First-principles data

Ta₃NbNi₄ [I4mm] by DFT (LDA) (remark: doubtful: it includes the strain energy of another functional's geometry) => mixing enthalpy with respect to P4/nmm TaNi and P4/nmm NbNi 0.408 meV atom⁻¹